Computed values

TaPt (space group Pmma), -1% uniaxial strain along [001]; r2SCAN; lattice parameter a 4.662 Å; b lattice parameter 2.794 Å; unit-cell edge length c 4.950 Å; mass per unit volume 19.37 g cm⁻³; average nearest-neighbor distance ⟨d$_{NN}$⟩ 2.794 Å; minimum distance from Ta to its nearest neighbors 2.794 Å
tetragonal Cs$_4$TlICl$_4$ (space group I4/m); HSE06 (remark: doubtful: it includes the strain energy of another functional's geometry); energy of mixing ΔE$_{mix}$ (reference states: Cs$_4$TlCl$_5$ and Cs$_4$TlI$_5$, both in space group I4) 15.74 meV atom⁻¹
tetragonal LaAgSi (lanthanum silver silicide) (space group I4$_1$md), +2.4% biaxial strain in the (001) plane, other dimensions held; PET-MAD-S 1.6 (machine-learned potential); lowest ω$_{opt}$(Γ) (< 0 if imaginary) 60.87 cm⁻¹
double perovskite strontium aluminum niobate; PBEsol; Poisson's ratio ν$_H$ in the Hill approximation 0.242; aggregate compressional wave velocity V$_P$ 7.734 km/s; polycrystalline transverse sound velocity 4.513 km/s; Θ$_D$ (elastic) 656.3 K